Calculated properties

Calculations on the first transition state in the aqueous cleavage of the In-N bond of In(OH)2(H2O)-NH2 (a cluster model of InN) by HCl (3 further explicit waters, etchant at 1 mol/L, its parts already together, a path on which the metal first binds the new group; at this point: In-Cl forms) with B3LYP-D4/C-PCM yield an abs(ν_imag) of 46 cm-1, a r(In–Cl, forming) of 2.946 angstrom and a bond angle between the attacking and departing groups of 144 °.